Calculations on AlBN2 (Amm2) (at 1 GPa) with r²SCAN0 yield a calculated energy gap of 4.57 eV.

With HSE06@PBE, we obtain for Cd2SeSO8 (Pm) (+2% biaxial strain in the (001) plane, other dimensions held) a calculated energy gap of 3.85 eV.

Calculations on a 2D form of ordered GaTe0.5Se0.5 (+3% biaxial strain in its plane) with revPBE yield a calculated energy gap of 0.92 eV.

Calculations on SnGeSi14 (P-42m) with HSE06 yield a calculated energy gap of 0.88 eV.

Calculations on Pb2ZrTiO6 (Pmm2) with HSE06 yield a calculated energy gap of 3.44 eV.

Calculations on TiSiC2 (R3m) (+1.6% uniaxial strain along [0001]) with HSE06+D3(BJ) yield a calculated energy gap of 2.00 eV.

Calculations on SnSi5Ge6 (P-4m2) with PBE yield a calculated energy gap of 0.32 eV.

Calculations on GaSc2Y2N5 (R3m) with WC yield a calculated energy gap of 0.33 eV.